Calculated properties

formula; symmetry; functional; remark; net spin moment [Bohr magnetons per atom]
chalcopyrite AgGaTe2; -; r2SCAN+rVV10; -; 0.0
tetragonal W2B; I4/mcm, No. 140; r²SCAN; -; 0.0
MoIrPd2; P2/m; r²SCAN; -; 0.0
orthorhombic Nd2NiRhC4; Pmm2, No. 25; r²SCAN; 4f moments left out; 0.0
cubic CaRuZnH6; F-43m, No. 216; GGA-PBEsol; -; 0.0
MgCu4Sn-type LaMgNi4; -; r²SCAN; -; 0.1
hexagonal BaAgBi; P63/mmc, No. 194; r2SCAN+rVV10; -; 0.0
cubic ZrAu2Zn; Fm-3m, No. 225; r²SCAN; -; 0.0
cubic ScNi3H; Pm-3m, No. 221; r2SCAN+rVV10; -; 0.0
rhombohedral Cs3I2; R-3m, No. 166; vdW-DF3-opt2; -; 0.0
tetragonal CsRbK2F4; P4/mmm, No. 123; BEEF-vdW; -; 0.0
BaAuBi; F-43m; GGA-PBE; -; 0.0
CsRaBaPt; P3m1; r2SCAN+rVV10; -; 0.1
ThSnS3; Pnma; r2SCAN+rVV10; -; 0.0
monoclinic Si8P5S2; C2/m, No. 12; r²SCAN; -; 0.0
Zr2TlC MAX phase; -; r2SCAN+rVV10; -; 0.0